Calculated properties

At the r²SCAN+rVV10 level, ordered K0.5Na0.5ZnAs in P-3m1, #164 shows a net magnetization of 0.00 Bohr magnetons per atom. According to r2SCAN meta-GGA, the (101) face of LaGa6 in P4/mmm, #123 has a surface formation energy of 0.85 J m⁻².